{"formula": "AlCuHg2Se4", "sg": "#82", "xc": "DFT-r2SCAN", "enthalpy of formation [eV/atom]": -0.51}
{"formula": "RuTi3", "sg": "#225", "xc": "DFT-PBEsol", "enthalpy of formation [eV/atom]": -0.29}
{"formula": "Sc4SnC2Sb", "sg": "P-6m2", "xc": "DFT-PBEsol", "enthalpy of formation [eV/atom]": -0.79}
{"formula": "TiTe", "sg": "Pnma", "xc": "TPSS", "remark": "doubtful: it includes the strain energy of another functional's geometry", "enthalpy of formation [eV/atom]": -0.72}
{"formula": "Al2SSe3Sn2", "sg": "#42", "xc": "DFT-HSE06", "enthalpy of formation [eV/atom]": -0.69}
{"formula": "Br2PSbSr4", "sg": "#119", "xc": "DFT-HSE06", "enthalpy of formation [eV/atom]": -1.68}
{"formula": "CsRbAu2Te2Se4", "sg": "C2", "xc": "DFT-r2SCAN", "enthalpy of formation [eV/atom]": -0.56}
{"formula": "Zr6AlGa2N3", "sg": "C2/m", "xc": "MACE-MPA-0 (machine-learned potential)", "enthalpy of formation [eV/atom]": -1.11}
{"formula": "LiLuSeTe", "sg": "#156", "xc": "DFT-PBEsol", "enthalpy of formation [eV/atom]": -1.41}
{"formula": "InSc3Se6Tl2", "sg": "#12", "xc": "DFT-HSE06", "remark": "doubtful: it includes the strain energy of another functional's geometry", "enthalpy of formation [eV/atom]": -1.41}
{"formula": "F6K2MgZn", "sg": "#225", "xc": "GAM", "enthalpy of formation [eV/atom]": -2.95}
{"formula": "RuTi5", "sg": "#65", "xc": "PET-OMat-S (machine-learned potential)", "enthalpy of formation [eV/atom]": -0.25}
{"formula": "Nb2MoPt", "sg": "P4/mmm", "xc": "DFT-HSE06", "remark": "doubtful: it includes the strain energy of another functional's geometry", "enthalpy of formation [eV/atom]": -0.38}
{"formula": "AlLa2Rh3", "sg": "#166", "xc": "DFT-PBEsol", "enthalpy of formation [eV/atom]": -0.82}
{"formula": "ordered Sn0.5Ge0.25Si0.25", "sg": "#12", "xc": "DFT-r2SCAN", "enthalpy of formation [eV/atom]": 0.10}
{"formula": "Ca3Sc2O6", "sg": "I4/mmm", "xc": "DFT (LDA)", "enthalpy of formation [eV/atom]": -3.42}
{"formula": "Mg2Zn2SeTe3", "sg": "Cm", "xc": "DFT-HSE06", "remark": "doubtful: it includes the strain energy of another functional's geometry", "enthalpy of formation [eV/atom]": -0.88}
{"formula": "Mg3Ir2RhSi3", "sg": "P-62m", "xc": "SG4", "enthalpy of formation [eV/atom]": -0.55}
{"formula": "CdMgO2", "sg": "P63/mmc", "xc": "DFT-HSE06", "enthalpy of formation [eV/atom]": -1.18}
{"formula": "Br4S3SeZn4", "sg": "#1", "xc": "DFT-r2SCAN", "enthalpy of formation [eV/atom]": -0.78}
{"formula": "Au3C6Li2Na", "sg": "#155", "xc": "DFT-r2SCAN", "enthalpy of formation [eV/atom]": 0.14}
{"formula": "V6RhPd", "sg": "Pm-3", "xc": "DFT-PBEsol", "enthalpy of formation [eV/atom]": -0.25}
{"formula": "Y2SbSe", "sg": "R-3m", "xc": "DFT (LDA)", "enthalpy of formation [eV/atom]": -1.61}
{"formula": "Cu5Pd", "sg": "#155", "xc": "AM05", "remark": "doubtful: it includes the strain energy of another functional's geometry", "enthalpy of formation [eV/atom]": -0.04}
{"formula": "AcAgOS", "sg": "#129", "xc": "DFT-r2SCAN", "enthalpy of formation [eV/atom]": -2.23}
{"formula": "Au3Ba", "sg": "#166", "xc": "SOGGA11", "enthalpy of formation [eV/atom]": -0.47}
{"formula": "CuRh2Si", "sg": "#225", "xc": "PET-MAD-S 1.6 (machine-learned potential)", "enthalpy of formation [eV/atom]": -0.58}
{"formula": "In3SeS", "sg": "P2/m", "xc": "DFT (LDA)", "enthalpy of formation [eV/atom]": -0.44}
{"formula": "TaNbCuAl3", "sg": "R3m", "xc": "DFT-HSE06", "enthalpy of formation [eV/atom]": -0.46}
{"formula": "CdPb2SSe2", "sg": "#36", "xc": "PET-MAD-S 1.6 (machine-learned potential)", "enthalpy of formation [eV/atom]": -0.68}
{"formula": "AlCd2In3O8", "sg": "#166", "xc": "DFT-PBEsol", "enthalpy of formation [eV/atom]": -1.73}
{"formula": "NaCu4P3", "sg": "R-3m", "xc": "DFT-HSE06", "enthalpy of formation [eV/atom]": -0.06}